Relaxed structures from a DFT study of the reaction O-H* + Fe(acac)3 → O-Fe(acac)2* + Hacac (first ligand exchange) on α-cristobalite SiO2(101) with 4.9 single silanols per nm²

They can include metastable forms and reference structures, such as a clean host or a free molecule. Learned potentials proposed many of the starting structures, and made any amorphous part.

A molecule (C15FeH21O6, net moment 5 μB), relaxed in r2SCAN+rVV10:
43
C15FeH21O6
Fe 0.012 -0.361 -0.062
C 2.642 2.894 -0.997
C 1.34 2.163 -0.838
O 1.429 0.904 -0.712
C 0.136 2.878 -0.851
C -1.126 2.271 -0.797
C -2.364 3.113 -0.922
O -1.322 1.026 -0.659
H 3.202 2.453 -1.823
H 3.239 2.746 -0.094
H 2.508 3.959 -1.171
H 0.181 3.95 -0.978
H -2.973 2.981 -0.026
H -2.956 2.75 -1.764
H -2.142 4.169 -1.06
C -3.55 -1.854 1.757
C -2.275 -1.069 1.644
O -1.511 -1.4 0.686
C -1.993 -0.06 2.572
C -0.79 0.659 2.592
C -0.532 1.648 3.694
O 0.14 0.533 1.74
H -3.311 -2.917 1.811
H -4.144 -1.567 2.622
H -4.135 -1.705 0.847
H -2.712 0.127 3.357
H -1.354 1.711 4.403
H -0.353 2.631 3.252
H 0.383 1.365 4.218
C 3.329 -3.044 0.296
C 2.139 -2.385 -0.34
O 1.446 -1.649 0.428
C 1.853 -2.616 -1.69
C 0.731 -2.091 -2.344
C 0.462 -2.456 -3.775
O -0.117 -1.314 -1.808
H 3.868 -3.69 -0.394
H 2.997 -3.623 1.159
H 4.001 -2.269 0.672
H 2.508 -3.27 -2.246
H 1.209 -3.133 -4.182
H -0.526 -2.914 -3.844
H 0.431 -1.543 -4.374

A slab (C15FeH37O70Si32, net moment 1 μB), relaxed in r2SCAN+rVV10 with the first 40 atoms held:
155
Lattice="12.8567 0 0 -2.0524 12.6918 0 0 0 27.5" pbc="T T F"
H 7.08 2.814 6
H 3.353 5.987 6
H -0.375 9.16 6
H 8.755 12.333 6
H 1.73 0.184 6.474
H 10.859 3.357 6.474
H 7.132 6.53 6.474
H 3.405 9.703 6.474
O 5.86 1.102 7.332
O 2.133 4.275 7.332
O 11.262 7.448 7.332
O 7.535 10.621 7.332
Si 6.589 2.542 7.355
Si 2.862 5.715 7.355
Si -0.866 8.888 7.355
Si 8.264 12.061 7.355
Si 2.254 0.295 7.843
O 9.267 0.518 7.773
Si 11.383 3.467 7.843
O 5.539 3.691 7.773
Si 7.656 6.64 7.843
O 1.812 6.864 7.773
Si 3.929 9.813 7.843
O 10.941 10.037 7.773
O 0 2.816 7.898
O 9.129 5.989 7.898
O 5.402 9.162 7.898
O 1.675 12.335 7.898
Si 5.232 0.017 8.345
O 2.383 1.84 8.29
Si 1.505 3.19 8.345
O 11.512 5.013 8.29
Si 10.634 6.363 8.345
O 7.785 8.186 8.29
Si 6.907 9.536 8.345
O 4.058 11.358 8.29
O 7.806 2.577 8.414
O 4.078 5.75 8.414
O 0.351 8.923 8.414
O 9.481 12.096 8.414
Si 5.378 4.894 8.848
Si 1.649 8.063 8.848
Si 10.782 11.24 8.846
Si 9.106 1.718 8.853
O 10.407 2.675 8.864
O 6.681 5.848 8.864
O 2.951 9.019 8.864
O -0.774 12.196 8.863
O 5.23 0.631 9.842
O 1.545 3.843 9.816
O 10.641 6.993 9.833
O 6.936 10.182 9.822
O 8.922 1.136 10.35
O 5.182 4.326 10.346
O 1.439 7.458 10.33
O 10.601 10.66 10.342
O 0.083 2.166 11.194
Si 0.868 3.583 11.249
O 5.462 8.535 11.23
Si 4.6 0.412 11.313
O 9.218 5.351 11.303
Si 10.005 6.768 11.297
Si 6.278 9.935 11.269
O 1.747 11.699 11.338
O -0.158 4.781 11.588
O 5.268 11.14 11.626
O 3.611 1.639 11.666
O 9.004 7.982 11.651
Si 9.41 1.343 11.881
Si 5.674 4.544 11.871
Si 1.952 7.662 11.851
Si -1.76 10.879 11.864
O 3.426 7.034 12.047
O 10.89 0.741 12.113
O 7.131 3.892 12.099
O -0.307 10.237 12.129
O 2.083 9.227 12.208
O -1.625 12.451 12.231
Si 12.436 1.129 12.336
O 9.513 2.909 12.258
O 5.82 6.106 12.253
Si 4.956 7.465 12.34
O 5.788 0.426 12.414
O 2.007 3.585 12.391
Si 8.67 4.281 12.391
O 11.187 6.773 12.403
O 7.433 9.924 12.395
Si 1.246 10.595 12.42
Si -0.356 5.897 12.748
O 8.382 0.551 12.845
Si 3.355 2.783 12.791
O 4.612 3.803 12.837
O 0.922 6.886 12.831
Si 8.784 9.123 12.789
O 10.034 10.144 12.832
Si 5.051 12.249 12.788
O -0.21 1.83 13.799
O 5.218 8.075 13.826
O 8.792 4.886 13.893
O 1.591 11.069 13.913
H 5.037 9.011 13.976
H 6.304 2.097 14.08
H 0.69 1.822 14.158
O 3.024 2.16 14.242
H -0.435 4.219 14.213
O -0.65 5.159 14.17
H 9.664 5.178 14.183
O 4.862 11.488 14.208
O 8.649 8.494 14.274
H 7.834 8.014 14.453
H -1.294 11.342 14.605
H 1.069 11.561 14.576
H 4.057 11.619 14.731
H 3.731 1.783 14.807
C 6.612 2.477 15.051
H 7.696 2.548 15.098
H 6.205 3.489 15.143
H 2.962 9.164 15.076
H 10.198 12.233 15.324
C -1.705 11.749 15.525
O 4.885 1.166 15.977
O 0.518 12.345 16.013
C 3.261 9.092 16.125
C 6.062 1.639 16.156
H 4.33 9.3 16.182
H 10.978 10.897 16.191
C -0.723 12.66 16.183
H 3.065 8.082 16.479
O 2.831 11.337 16.624
C 0.907 1.058 16.927
H -0.146 1.299 16.915
C 2.504 10.129 16.89
Fe 3.911 0.124 17.275
C 6.816 1.466 17.318
H 7.811 1.886 17.328
H 1.588 4.025 17.412
C 1.782 1.928 17.601
O 3.017 1.712 17.786
C 1.523 9.745 17.808
H 1.362 8.686 17.945
C 1.276 3.243 18.111
H 0.191 3.263 18.183
C 6.34 0.883 18.491
O 0.829 11.892 18.55
O 5.181 0.381 18.647
C 0.777 10.621 18.601
H 1.726 3.466 19.077
H -1.169 10.491 19.452
H 8.176 1.299 19.55
H -0.221 8.992 19.611
C -0.174 10.078 19.627
C 7.207 0.836 19.714
H 5.292 12.486 20.011
H 6.693 1.338 20.536
H 0.14 10.412 20.618

A slab (C15FeH37O70Si32, net moment 1 μB), relaxed in r2SCAN+rVV10 with the first 40 atoms held:
155
Lattice="12.8567 0 0 -2.0524 12.6918 0 0 0 27.5" pbc="T T F"
H 7.08 2.814 6
H 3.353 5.987 6
H -0.375 9.16 6
H 8.755 12.333 6
H 1.73 0.184 6.474
H 10.859 3.357 6.474
H 7.132 6.53 6.474
H 3.405 9.703 6.474
O 5.86 1.102 7.332
O 2.133 4.275 7.332
O 11.262 7.448 7.332
O 7.535 10.621 7.332
Si 6.589 2.542 7.355
Si 2.862 5.715 7.355
Si -0.866 8.888 7.355
Si 8.264 12.061 7.355
Si 2.254 0.295 7.843
O 9.267 0.518 7.773
Si 11.383 3.467 7.843
O 5.539 3.691 7.773
Si 7.656 6.64 7.843
O 1.812 6.864 7.773
Si 3.929 9.813 7.843
O 10.941 10.037 7.773
O 0 2.816 7.898
O 9.129 5.989 7.898
O 5.402 9.162 7.898
O 1.675 12.335 7.898
Si 5.232 0.017 8.345
O 2.383 1.84 8.29
Si 1.505 3.19 8.345
O 11.512 5.013 8.29
Si 10.634 6.363 8.345
O 7.785 8.186 8.29
Si 6.907 9.536 8.345
O 4.058 11.358 8.29
O 7.806 2.577 8.414
O 4.078 5.75 8.414
O 0.351 8.923 8.414
O 9.481 12.096 8.414
Si 5.376 4.895 8.846
Si 1.647 8.063 8.845
Si 10.783 11.239 8.844
Si 9.105 1.72 8.855
O 10.408 2.674 8.864
O 6.683 5.845 8.864
O 2.952 9.018 8.864
O -0.775 12.197 8.864
O 5.242 0.625 9.843
O 1.52 3.838 9.823
O 10.679 6.986 9.831
O 6.954 10.162 9.835
O 5.156 4.333 10.341
O 1.422 7.454 10.319
O 10.609 10.641 10.333
O 8.911 1.163 10.361
O 0.107 2.159 11.244
O 5.503 8.489 11.232
Si 4.624 0.395 11.318
Si 0.882 3.581 11.279
O 9.252 5.318 11.275
Si 10.046 6.731 11.286
Si 6.312 9.889 11.288
O 1.765 11.687 11.34
O 9.023 7.936 11.619
O 3.638 1.619 11.68
O -0.142 4.773 11.654
O 5.307 11.09 11.666
Si 1.983 7.65 11.822
Si -1.729 10.856 11.847
Si 9.417 1.33 11.892
Si 5.687 4.526 11.854
O 7.153 3.867 12.002
O 3.446 6.984 11.957
O 10.896 0.711 12.073
O -0.276 10.21 12.105
O 2.137 9.215 12.175
O -1.614 12.423 12.219
Si 12.436 1.097 12.349
O 9.516 2.886 12.332
O 5.841 6.077 12.282
Si 4.955 7.429 12.332
O 5.816 0.389 12.415
O 2.051 3.579 12.389
Si 8.676 4.262 12.364
O 11.206 6.753 12.411
O 7.461 9.844 12.43
Si 1.278 10.566 12.409
Si 3.386 2.768 12.799
O 4.658 3.771 12.84
Si -0.31 5.919 12.793
O 0.961 6.913 12.831
Si 8.832 9.064 12.764
O 10.073 10.101 12.818
Si 5.075 12.216 12.808
O 8.405 0.521 12.854
O 12.569 1.727 13.842
O 5.092 8.044 13.824
O 8.856 4.874 13.863
O 1.606 11 13.918
H 6.382 2.099 14.048
H 8.566 5.781 14.019
H 5.032 8.997 13.956
H 0.595 1.931 14.175
O 8.702 8.334 14.218
O 4.891 11.475 14.237
O 3.066 2.156 14.255
O -0.444 5.294 14.282
H 11.69 4.673 14.414
H -1.238 11.399 14.593
H 1.121 11.555 14.559
H 3.785 1.788 14.809
H 9.472 8.406 14.785
H 4.101 11.611 14.78
C 6.7 2.48 15.015
H 7.785 2.542 15.055
H 6.298 3.494 15.108
H 2.993 9.138 15.135
H 10.261 12.225 15.395
C -1.622 11.764 15.543
O 4.976 1.173 15.954
O 0.601 12.368 16.01
C 6.152 1.65 16.128
C 3.318 9.098 16.178
H 4.388 9.308 16.198
H -1.73 10.894 16.199
C -0.638 12.689 16.181
H 3.133 8.099 16.565
O 2.906 11.356 16.633
C 0.995 1.098 16.908
H -0.057 1.342 16.893
C 2.577 10.155 16.929
H 1.541 4.043 17.208
Fe 3.996 0.16 17.264
C 6.907 1.49 17.291
H 7.904 1.907 17.296
C 1.878 1.985 17.551
O 3.111 1.766 17.74
C 1.602 9.797 17.864
C 1.376 3.319 18.011
H 1.443 8.741 18.028
H 0.308 3.295 18.223
C 6.428 0.923 18.471
O 5.266 0.43 18.634
C 0.861 10.69 18.64
O 0.909 11.96 18.558
H 1.932 3.65 18.886
H 8.286 1.293 19.508
H -1.076 10.591 19.518
C 7.292 0.894 19.696
H -0.138 9.086 19.689
C -0.083 10.171 19.687
H 5.318 12.558 20.053
H 6.811 1.472 20.487
H 0.247 10.519 20.668

A slab (C15FeH37O70Si32, net moment 1 μB), relaxed in r2SCAN+rVV10 with the first 40 atoms held:
155
Lattice="12.8567 0 0 -2.0524 12.6918 0 0 0 27.5" pbc="T T F"
H 7.08 2.814 6
H 3.353 5.987 6
H -0.375 9.16 6
H 8.755 12.333 6
H 1.73 0.184 6.474
H 10.859 3.357 6.474
H 7.132 6.53 6.474
H 3.405 9.703 6.474
O 5.86 1.102 7.332
O 2.133 4.275 7.332
O 11.262 7.448 7.332
O 7.535 10.621 7.332
Si 6.589 2.542 7.355
Si 2.862 5.715 7.355
Si -0.866 8.888 7.355
Si 8.264 12.061 7.355
Si 2.254 0.295 7.843
O 9.267 0.518 7.773
Si 11.383 3.467 7.843
O 5.539 3.691 7.773
Si 7.656 6.64 7.843
O 1.812 6.864 7.773
Si 3.929 9.813 7.843
O 10.941 10.037 7.773
O 0 2.816 7.898
O 9.129 5.989 7.898
O 5.402 9.162 7.898
O 1.675 12.335 7.898
Si 5.232 0.017 8.345
O 2.383 1.84 8.29
Si 1.505 3.19 8.345
O 11.512 5.013 8.29
Si 10.634 6.363 8.345
O 7.785 8.186 8.29
Si 6.907 9.536 8.345
O 4.058 11.358 8.29
O 7.806 2.577 8.414
O 4.078 5.75 8.414
O 0.351 8.923 8.414
O 9.481 12.096 8.414
Si 1.656 8.067 8.848
Si 9.104 1.721 8.853
O 10.408 2.674 8.864
Si 5.376 4.891 8.85
O 6.68 5.845 8.864
O 2.952 9.028 8.862
Si 10.781 11.237 8.857
O -0.775 12.194 8.864
O 5.253 0.679 9.81
O 1.493 3.823 9.832
O 10.684 6.991 9.824
O 6.89 10.176 9.826
O 5.158 4.312 10.341
O 1.513 7.485 10.347
O 8.909 1.164 10.357
O 10.606 10.66 10.359
Si 4.575 0.451 11.248
O 1.737 11.726 11.235
O 0.066 2.197 11.324
Si 0.846 3.617 11.296
O 9.155 5.394 11.261
Si 9.991 6.782 11.259
O 5.477 8.551 11.336
Si 6.255 9.97 11.294
O 9 8.027 11.524
O 3.553 1.657 11.57
O -0.163 4.832 11.638
O 5.257 11.19 11.643
Si 9.382 1.389 11.89
Si 5.658 4.521 11.866
Si 1.973 7.729 11.879
Si 11.081 10.874 11.896
O 10.839 0.745 12.135
O 7.125 3.884 12.066
O 5.796 6.087 12.233
O 3.429 7.114 12.212
O 2.093 9.302 12.228
O -0.295 10.289 12.155
O 9.512 2.955 12.268
O -1.692 12.441 12.266
O 5.731 0.482 12.37
Si 12.381 1.124 12.416
O 2.031 3.647 12.397
Si 8.653 4.316 12.367
O 11.129 6.779 12.405
Si 4.99 7.472 12.448
O 7.465 10.002 12.369
Si 1.253 10.673 12.373
Si 3.34 2.762 12.738
Si 8.763 9.098 12.716
O 4.615 3.754 12.84
Si -0.369 5.975 12.777
O 0.883 6.991 12.811
Si 4.998 12.327 12.776
O 8.326 0.63 12.853
O 10.052 10.066 12.856
O 1.502 11.336 13.844
O 12.519 1.722 13.918
O 8.899 4.919 13.859
O 5.414 8.041 13.902
H 8.74 5.86 14.004
O 3.023 2.013 14.15
O 8.474 8.28 14.095
H 3.276 1.084 14.218
H 0.547 1.97 14.214
H 2.411 11.304 14.181
H 7.78 11.581 14.21
O 4.601 11.687 14.198
O -0.482 5.35 14.267
H 7.53 8.241 14.318
H 11.585 4.832 14.45
H 2.131 8.282 14.71
H 4.868 8.299 14.674
H 5.239 11.297 14.839
H 3.043 6.792 14.928
C 8.114 11.691 15.243
H 9.2 11.629 15.273
C 2.389 7.505 15.434
H 5.208 0.756 15.588
H 7.798 12.687 15.566
H 1.477 6.996 15.734
O 6.175 10.631 16.069
C 7.468 10.669 16.118
O 4.221 8.702 16.289
H 1.882 12.659 16.526
C 4.865 0.53 16.602
C 3.098 8.156 16.575
H 9.302 9.876 16.81
C 8.228 9.819 16.905
O 3.787 11.133 17.031
H 4.697 1.471 17.121
C 3.866 12.384 17.26
Fe 5.141 9.91 17.497
C 7.684 8.764 17.655
C 2.514 8.135 17.842
H 8.274 6.735 17.854
H 1.577 7.609 17.945
O 6.447 8.594 17.876
C 6.907 0.306 18.038
H 9.629 7.881 17.968
H 6.849 1.377 18.165
C 8.587 7.712 18.226
O 6.08 11.059 18.653
C 5.868 12.314 18.713
C 3.092 8.677 18.989
O 4.169 9.351 19.021
H 9.89 0.198 19.267
H 8.473 7.694 19.312
C 8.866 0.368 19.607
H 8.661 1.436 19.624
H 1.482 7.97 20.243
C 2.449 8.46 20.327
H 6.743 12.659 20.619
H 2.338 9.418 20.836
H 3.11 7.845 20.941

A slab (C10FeH29O68Si32, net moment 5 μB), relaxed in r2SCAN+rVV10 with the first 40 atoms held:
140
Lattice="12.8567 0 0 -2.0524 12.6918 0 0 0 27.5" pbc="T T F"
H 7.08 2.814 6
H 3.353 5.987 6
H -0.375 9.16 6
H 8.755 12.333 6
H 1.73 0.184 6.474
H 10.859 3.357 6.474
H 7.132 6.53 6.474
H 3.405 9.703 6.474
O 5.86 1.102 7.332
O 2.133 4.275 7.332
O 11.262 7.448 7.332
O 7.535 10.621 7.332
Si 6.589 2.542 7.355
Si 2.862 5.715 7.355
Si -0.866 8.888 7.355
Si 8.264 12.061 7.355
Si 2.254 0.295 7.843
O 9.267 0.518 7.773
Si 11.383 3.467 7.843
O 5.539 3.691 7.773
Si 7.656 6.64 7.843
O 1.812 6.864 7.773
Si 3.929 9.813 7.843
O 10.941 10.037 7.773
O 0 2.816 7.898
O 9.129 5.989 7.898
O 5.402 9.162 7.898
O 1.675 12.335 7.898
Si 5.232 0.017 8.345
O 2.383 1.84 8.29
Si 1.505 3.19 8.345
O 11.512 5.013 8.29
Si 10.634 6.363 8.345
O 7.785 8.186 8.29
Si 6.907 9.536 8.345
O 4.058 11.358 8.29
O 7.806 2.577 8.414
O 4.078 5.75 8.414
O 0.351 8.923 8.414
O 9.481 12.096 8.414
Si 1.648 8.065 8.842
Si 9.106 1.718 8.854
O 10.406 2.676 8.864
Si 5.377 4.895 8.853
O 6.682 5.846 8.863
O 2.954 9.016 8.865
Si 10.782 11.239 8.852
O -0.776 12.197 8.861
O 5.251 0.668 9.823
O 1.531 3.834 9.822
O 10.626 6.983 9.839
O 6.957 10.157 9.83
O 1.419 7.452 10.315
O 8.926 1.138 10.355
O 5.178 4.351 10.362
O 10.608 10.663 10.35
O 0.044 2.176 11.213
O 1.744 11.695 11.211
Si 4.58 0.413 11.268
Si 0.846 3.583 11.254
O 9.17 5.357 11.309
Si 9.974 6.765 11.298
O 5.495 8.495 11.25
Si 6.289 9.905 11.271
O 3.589 1.635 11.628
O -0.17 4.792 11.59
O 5.267 11.124 11.567
O 8.984 7.991 11.652
Si 1.919 7.687 11.83
Si 9.394 1.349 11.893
Si 5.636 4.557 11.901
Si -1.744 10.888 11.875
O 3.384 7.038 12.045
O 7.092 3.906 12.148
O -0.285 10.262 12.125
O 10.869 0.756 12.16
O 2.077 9.247 12.174
O -1.64 12.46 12.234
O 9.473 2.915 12.271
O 5.767 6.113 12.321
O 5.764 0.416 12.382
Si 12.422 1.132 12.364
O 1.986 3.582 12.398
Si 8.635 4.29 12.411
O 11.145 6.757 12.415
Si 4.904 7.481 12.374
O 7.429 9.936 12.418
Si 1.275 10.645 12.374
Si -0.377 5.91 12.744
Si 5.025 12.242 12.704
O 8.349 0.54 12.838
Si 3.324 2.751 12.775
O 4.572 3.783 12.842
O 0.879 6.927 12.812
Si 8.792 9.133 12.793
O 10.046 10.146 12.838
O -0.185 1.821 13.824
O 5.079 8.193 13.821
O 1.622 11.279 13.789
O 8.778 4.905 13.908
O 4.71 11.456 14.122
H 0.726 1.772 14.151
O 2.989 2.082 14.208
H -0.406 4.249 14.238
H 9.665 5.141 14.204
O -0.624 5.187 14.184
H 4.299 8.478 14.346
O 8.675 8.502 14.282
H 5.275 10.694 14.307
H 7.942 7.9 14.437
H 3.631 1.463 14.618
H 6.17 2.733 14.586
H 2.95 6.63 14.562
O 2.959 9.17 15.263
Fe 2.655 11.216 15.335
O 4.889 0.525 15.484
C 2.441 6.87 15.495
C 5.922 2.646 15.648
H 1.583 6.213 15.609
C 2.048 8.316 15.551
H 4.946 3.116 15.778
H -1.55 10.755 15.932
C 5.855 1.196 16.004
H 0.035 7.84 16.03
C 0.749 8.648 15.956
H 6.676 3.176 16.224
H 3.15 6.686 16.308
C 0.332 9.919 16.362
O 1.109 10.928 16.469
C -1.098 10.157 16.729
C 6.823 0.648 16.843
H 11.194 9.233 16.826
O 4.008 11.106 16.804
H 7.578 1.313 17.236
C 4.813 11.993 17.223
H -1.155 10.743 17.647
H 6.524 10.817 17.653
C 5.869 11.519 18.175
H 6.466 12.334 18.578
H 5.397 10.966 18.989

A slab (C10FeH29O68Si32, net moment 1 μB), relaxed in r2SCAN+rVV10 with the first 40 atoms held:
140
Lattice="12.8567 0 0 -2.0524 12.6918 0 0 0 27.5" pbc="T T F"
H 7.08 2.814 6
H 3.353 5.987 6
H -0.375 9.16 6
H 8.755 12.333 6
H 1.73 0.184 6.474
H 10.859 3.357 6.474
H 7.132 6.53 6.474
H 3.405 9.703 6.474
O 5.86 1.102 7.332
O 2.133 4.275 7.332
O 11.262 7.448 7.332
O 7.535 10.621 7.332
Si 6.589 2.542 7.355
Si 2.862 5.715 7.355
Si -0.866 8.888 7.355
Si 8.264 12.061 7.355
Si 2.254 0.295 7.843
O 9.267 0.518 7.773
Si 11.383 3.467 7.843
O 5.539 3.691 7.773
Si 7.656 6.64 7.843
O 1.812 6.864 7.773
Si 3.929 9.813 7.843
O 10.941 10.037 7.773
O 0 2.816 7.898
O 9.129 5.989 7.898
O 5.402 9.162 7.898
O 1.675 12.335 7.898
Si 5.232 0.017 8.345
O 2.383 1.84 8.29
Si 1.505 3.19 8.345
O 11.512 5.013 8.29
Si 10.634 6.363 8.345
O 7.785 8.186 8.29
Si 6.907 9.536 8.345
O 4.058 11.358 8.29
O 7.806 2.577 8.414
O 4.078 5.75 8.414
O 0.351 8.923 8.414
O 9.481 12.096 8.414
Si 5.378 4.894 8.845
Si 1.653 8.069 8.845
Si 9.1 1.716 8.863
O 10.407 2.671 8.863
O 6.682 5.847 8.864
O 2.952 9.024 8.864
Si 10.78 11.239 8.854
O -0.774 12.193 8.864
O 5.272 0.687 9.803
O 1.508 3.796 9.848
O 10.654 6.981 9.834
O 6.937 10.178 9.816
O 5.163 4.33 10.34
O 1.473 7.504 10.348
O 8.886 1.164 10.367
O 10.605 10.665 10.358
Si 4.602 0.473 11.243
O 1.72 11.762 11.213
O 0.002 2.198 11.304
Si 0.841 3.584 11.304
O 9.185 5.361 11.31
Si 9.998 6.766 11.289
O 5.471 8.565 11.28
Si 6.262 9.983 11.264
O 3.594 1.694 11.544
O 5.257 11.208 11.531
O -0.113 4.842 11.645
O 8.998 7.993 11.605
Si 9.331 1.333 11.92
Si 5.656 4.555 11.861
Si 1.967 7.744 11.868
Si 11.064 10.89 11.895
O 10.806 0.705 12.128
O 7.109 3.895 12.088
O 3.426 7.118 12.135
O 5.811 6.118 12.236
O 2.094 9.323 12.216
O -0.301 10.313 12.156
O 9.464 2.899 12.321
Si 1.254 10.683 12.315
O -1.699 12.457 12.272
O 5.743 0.468 12.369
Si 12.334 1.124 12.405
Si 8.648 4.285 12.401
O 11.162 6.773 12.41
Si 4.981 7.495 12.393
O 7.45 9.999 12.361
O 1.983 3.532 12.455
Si 8.746 9.117 12.75
Si 3.366 2.752 12.752
O 4.588 3.814 12.827
Si -0.336 5.976 12.788
O 0.908 7.011 12.84
Si 4.967 12.224 12.777
O 8.289 0.557 12.88
O 10.046 10.08 12.856
O 1.594 11.344 13.808
O 12.463 1.742 13.901
O 8.876 4.876 13.902
O 5.299 8.052 13.883
H 8.713 5.814 14.054
O 4.649 11.365 14.077
H 1.018 12.07 14.083
O 3.164 1.971 14.16
H 0.473 2.054 14.182
O 8.452 8.372 14.169
O -0.442 5.337 14.272
H 4.694 8.721 14.262
H 6.408 2.782 14.431
H 11.641 4.792 14.447
H 7.508 8.353 14.384
H 3.937 1.517 14.559
H 2.659 6.867 14.713
O 3.203 9.425 15.132
Fe 3.204 11.328 15.248
O 5.24 0.534 15.278
C 6.209 2.668 15.5
H 5.231 3.116 15.688
C 2.807 7.184 15.746
C 6.192 1.211 15.827
C 2.518 8.646 15.884
H 3.855 6.998 15.99
H 6.973 3.202 16.058
H 2.164 6.587 16.389
O 1.74 11.408 16.442
C 7.172 0.672 16.65
O 4.408 11.099 16.671
C 1.538 9.073 16.782
H 7.922 1.349 17.034
C 1.171 10.403 16.983
C 5.189 12.025 17.054
H 0.99 8.313 17.318
H -0.773 11.201 17.263
H 7.031 11.056 17.43
C 0.012 10.743 17.869
C 6.265 11.587 18.002
H -0.392 9.867 18.371
H 6.727 12.428 18.513
H 0.322 11.485 18.606
H 5.854 10.885 18.727

A slab (C10FeH29O68Si32, net moment 1 μB), relaxed in r2SCAN+rVV10 with the first 40 atoms held:
140
Lattice="12.8567 0 0 -2.0524 12.6918 0 0 0 27.5" pbc="T T F"
H 7.08 2.814 6
H 3.353 5.987 6
H -0.375 9.16 6
H 8.755 12.333 6
H 1.73 0.184 6.474
H 10.859 3.357 6.474
H 7.132 6.53 6.474
H 3.405 9.703 6.474
O 5.86 1.102 7.332
O 2.133 4.275 7.332
O 11.262 7.448 7.332
O 7.535 10.621 7.332
Si 6.589 2.542 7.355
Si 2.862 5.715 7.355
Si -0.866 8.888 7.355
Si 8.264 12.061 7.355
Si 2.254 0.295 7.843
O 9.267 0.518 7.773
Si 11.383 3.467 7.843
O 5.539 3.691 7.773
Si 7.656 6.64 7.843
O 1.812 6.864 7.773
Si 3.929 9.813 7.843
O 10.941 10.037 7.773
O 0 2.816 7.898
O 9.129 5.989 7.898
O 5.402 9.162 7.898
O 1.675 12.335 7.898
Si 5.232 0.017 8.345
O 2.383 1.84 8.29
Si 1.505 3.19 8.345
O 11.512 5.013 8.29
Si 10.634 6.363 8.345
O 7.785 8.186 8.29
Si 6.907 9.536 8.345
O 4.058 11.358 8.29
O 7.806 2.577 8.414
O 4.078 5.75 8.414
O 0.351 8.923 8.414
O 9.481 12.096 8.414
Si 5.378 4.893 8.85
Si 9.103 1.716 8.86
O 10.405 2.674 8.865
O 6.681 5.848 8.864
Si 1.652 8.067 8.852
O 2.955 9.02 8.861
Si 10.782 11.237 8.856
O -0.779 12.199 8.861
O 5.228 0.69 9.809
O 1.505 3.833 9.822
O 10.64 6.985 9.835
O 6.944 10.193 9.814
O 8.912 1.148 10.368
O 5.191 4.325 10.351
O 1.476 7.492 10.35
O 10.61 10.655 10.353
Si 4.526 0.46 11.245
O -0.021 2.227 11.25
O 5.452 8.538 11.195
Si 6.246 9.948 11.238
O 1.676 11.751 11.197
Si 0.802 3.623 11.252
O 9.155 5.355 11.28
Si 9.955 6.768 11.273
O 5.213 11.149 11.549
O 3.548 1.701 11.585
O -0.189 4.863 11.563
O 8.948 7.992 11.587
Si 9.342 1.349 11.92
Si 5.616 4.567 11.893
Si 1.914 7.779 11.885
Si 11.074 10.898 11.892
O 10.818 0.776 12.213
O 7.075 3.954 12.209
O 5.747 6.136 12.245
O 3.382 7.165 12.194
O 2.032 9.342 12.213
O -0.32 10.317 12.198
O -1.714 12.478 12.22
O 5.726 0.478 12.34
O 9.423 2.917 12.302
Si 12.375 1.158 12.39
O 1.945 3.642 12.392
Si 8.63 4.315 12.414
O 11.1 6.796 12.419
Si 4.94 7.527 12.361
O 7.391 9.975 12.381
Si 1.238 10.748 12.424
Si -0.401 5.966 12.731
Si 8.726 9.125 12.728
Si 4.942 12.259 12.689
Si 3.278 2.795 12.751
O 4.535 3.821 12.834
O 0.843 6.994 12.821
O 9.991 10.122 12.826
O 8.287 0.53 12.855
O 5.243 8.239 13.8
O 1.572 11.492 13.782
O -0.195 1.82 13.854
O 8.877 4.989 13.882
H 6.166 8.207 14.093
O 8.373 8.399 14.149
H 4.829 10.486 14.105
O 4.546 11.417 14.069
H 0.727 1.768 14.151
O 2.925 2.105 14.168
H 9.793 4.969 14.19
O -0.685 5.219 14.155
H -0.325 4.33 14.26
H 8.745 7.523 14.295
H 3.564 1.451 14.529
H 6.108 2.986 14.755
H 2.89 7.103 14.794
O 2.831 9.566 15.139
O 4.95 0.642 15.247
Fe 2.754 11.423 15.226
H 1.384 6.741 15.679
C 2.292 7.342 15.669
C 1.982 8.808 15.712
C 5.718 2.808 15.76
H 4.703 3.206 15.774
C 5.7 1.336 16.023
C 0.842 9.253 16.389
O 1.28 11.59 16.361
H 6.335 3.339 16.481
H 2.882 7.092 16.556
H -1.422 11.363 16.627
C 0.548 10.59 16.663
O 3.915 11.213 16.714
H 0.156 8.503 16.755
C 6.494 0.806 17.037
C 4.532 12.135 17.333
C -0.729 10.948 17.364
H 7.093 1.492 17.617
H -1.194 10.084 17.833
H 6.155 10.962 18.038
H -0.54 11.723 18.107
C 5.422 11.662 18.443
H 5.936 12.482 18.937
H 4.824 11.112 19.172
